First-principles data

HSE run on alpha-gallium(III) nitride, iron-lithium pair (Fe(Ga)–Li(i)), charge 0, spin 2, about Cs symmetry, nucleus: Ga with 4 N at 1.91 to 1.96 Å, 3.15 Å from the atom with the most spin, mean of 2 alike finished: nuclear quadrupole coupling constant (NQCC) of gallium-69 = -8.63 MHz, EFG asymmetry (Vxx − Vyy)/Vzz = 0.28, spin density integrated over the atom's Voronoi cell = 0.007 electrons, spin-up minus spin-down s occupation in the atom's PAW sphere = 0.002 electrons, p-projected spin magnetization within the atom's PAW sphere = 0.004 electrons, d-projected spin magnetization within the atom's PAW sphere = 0.002 electrons